Calculated properties

According to DFT (PBEsol), Co$_4$Al$_3$GaGe$_4$ (space group I4mm, #107) has a C13 of 87.10 GPa, a C33 of 315.6 GPa, a C44 of 63.63 GPa, a largest single-site spin moment (m$_{max}$) of 0.448 μB, an isotropic Poisson ratio (VRH) of 0.275 and an isotropic aggregate V$_P$ of 5.854 km s⁻¹. At the rVV10 level, CaMgPCl (space group R$\bar{3}$m, #166) shows a C13 of 21.81 GPa, a C33 of 35.42 GPa, a C44 of 22.23 GPa, an isotropic Poisson ratio (VRH) of 0.244, an isotropic aggregate V$_P$ of 5.360 km s⁻¹ and a polycrystalline transverse sound velocity of 3.117 km s⁻¹. At the DFT (PBEsol) level, LiBSe$_2$ (space group I$\bar{4}$2d, #122) shows a C13 of 48.18 GPa, a C33 of 65.75 GPa, a C44 of 44.40 GPa, an isotropic Poisson ratio (VRH) of 0.291, an isotropic aggregate V$_P$ of 4.765 km s⁻¹ and a polycrystalline transverse sound velocity of 2.588 km s⁻¹. According to DFT (PBEsol), AcScSO$_6$ (space group P312, #149) has a C13 of 91.18 GPa, a C33 of 188.0 GPa, a C44 of 59.88 GPa, an isotropic Poisson ratio (VRH) of 0.328, an isotropic aggregate V$_P$ of 6.204 km s⁻¹ and a polycrystalline transverse sound velocity of 3.142 km s⁻¹. At the DFT (PBEsol) level, SrCu$_2$Cd (space group R$\bar{3}$m, #166) shows a C13 of 18.79 GPa, a C33 of 63.25 GPa, a C44 of 13.89 GPa, an unscreened plasma energy averaged over polarisation directions of 5.894 eV, a Drude ħω_p (ab-plane component) of 6.690 eV and a bare c-axis plasma frequency ω$_p$,c of 3.836 eV. At the DFT (PBEsol) level, SrIrZn (space group P$\bar{6}$m2, #187) shows a C13 of 41.31 GPa, a C33 of 78.72 GPa, a C44 of 29.28 GPa, an unscreened plasma energy averaged over polarisation directions of 4.316 eV, a Drude ħω_p (ab-plane component) of 4.945 eV and a bare c-axis plasma frequency ω$_p$,c of 2.640 eV. According to r2SCAN meta-GGA, YSi2NbO8 (space group I-4m2) has a C13 of 137.3 GPa, a C33 of 484.7 GPa, a C44 of 95.34 GPa, an isotropic Poisson ratio (VRH) of 0.298, an isotropic aggregate V$_P$ of 8.688 km s⁻¹ and a polycrystalline transverse sound velocity of 4.658 km s⁻¹. At the DFT (PBEsol) level, Na$_2$Be$_2$PAs (space group P$\bar{6}$m2, #187) shows a C13 of 11.06 GPa, a C33 of 58.37 GPa, a C44 of 20.60 GPa, an isotropic Poisson ratio (VRH) of 0.198, an isotropic aggregate V$_P$ of 6.133 km s⁻¹ and a polycrystalline transverse sound velocity of 3.762 km s⁻¹.